First-principles data

Crystal	Space group	Case	Functional	Remark	Result	experimental value
InSeO3H	P-1	-	r²SCAN	-	strong-absorption onset (α = 10 μm⁻¹) 3.920 eV; reflectance at 589 nm 12.77 %; refractive index n (λ = 589 nm) 2.112; absorption index k at 589 nm 0.000; refractive index n (λ = 193 nm) 2.278; absorption index k at 193 nm 1.016	-
Nb2Fe3Ni	R-3m, No. 166	spins up-up-down	mBEEF	doubtful	ΔE vs. the FM-start solution 167.8 meV per Fe atom	-
In4NPAs2	P3m1, No. 156	at 4 GPa	LDA	-	density of states N(E) averaged over approximately EF ± 0.2 eV 0.095 states/eV per atom	-
dimanganese nitride (Mn2N)	Pnnm, No. 58	+2% biaxial strain in the (001) plane	MS0	-	density of states N(E) averaged over approximately EF ± 0.2 eV 0.426 states/eV per atom; spin polarization P close to the Fermi level 6.12 %; largest on-site spin moment 2.525 μB; elastic strain energy 7.911 meV atom⁻¹; mean in-plane normal stress in the tension-positive convention 8.470 GPa	unstrained Mn2N (orthorhombic, Pbcn): ordered moment = 1.6 μB (for Mn, 120 K)
potassium bromoplatinate (K2PtBr6)	P4/mnc, No. 128	+2.25% biaxial strain in the (001) plane	HSE06@PBE	-	calculated direct gap Eg,dir 2.300 eV	-
InAl3AsSb3	P3m1	-	PBEsol	-	V/N 29 A^3/atom	-
NbV3	P4/nmm, No. 129	-	LDA	-	V/N 14 A^3/atom	-
Hf3TiP4	P3m1, No. 156	-	PET-OMAD-S (machine-learned potential)	-	single-crystal elastic constant C44 139.0 GPa; Poisson's ratio (Voigt–Reuss–Hill average) 0.267; longitudinal wave velocity of the polycrystalline aggregate 5.407 km/s; transverse acoustic velocity vT in polycrystalline form 3.050 km/s; Debye temperature from elastic constants 393.5 K	-
C20H20S2	P-1, No. 2	-	LDA	-	electron effective mass m* 2.24 m_0	-
Sc8AsP5S2	Immm, No. 71	-	r²SCAN	-	lattice parameter a 7.513 Å; b lattice parameter 7.513 Å; lattice constant c 10.62 Å; ρ_calc 3.623 g cm⁻³; average nearest-neighbor distance ⟨dNN⟩ 2.643 Å	-
Ni3PdSn3	Cm, No. 8	-	LDA	doubtful: it includes the strain energy of another functional's geometry	formation enthalpy -0.2 eV per atom	-
LaAlF6	Fm-3m, No. 225	-1% uniaxial strain along [110]	AM05	doubtful	directional harmonic mean hole mass ⟨1/mh*⟩⁻¹ 5.509 m_0	-
Ba2MnO3	P-3m1	at 16 GPa	HSE06	-	lattice constant c 8.653 Å; ρ_calc 6.944 g cm⁻³; average nearest-neighbor distance ⟨dNN⟩ 2.425 Å; smallest first-neighbour distance of oxygen 2.270 Å; dilatation ΔV/V -12.35 %	-
K2HgSiSe4	I-42m	-	PBEsol	-	calculated band gap 1.8 eV	-
C8H6F3NO	P-1, No. 2	-	HSE06+D3(BJ)	-	calculated direct gap Eg,dir 4.751 eV	-
Cs2UO4	I4/mmm	+1.5% biaxial strain in the (001) plane	PBEsol	-	εs 14	-